DFT results

When the reaction Hf(NMe2)4 → C8H23HfN4* + H* (by C-H scission; Hf(NMe2)4 = tetrakis(dimethylamido)hafnium) at a full inhibitor layer of aniline (bound by aniline → C6H6N* + ½ H2; 2.0 per nm²), less one molecule per cell, on clean W(110) (in-plane cell area 1.48 nm²) is calculated with rev-vdW-DF2//r²SCAN+rVV10 (remark: not checked against measurements), the reaction energy (from the separated reactants to the adsorbed products) is -3.18 eV.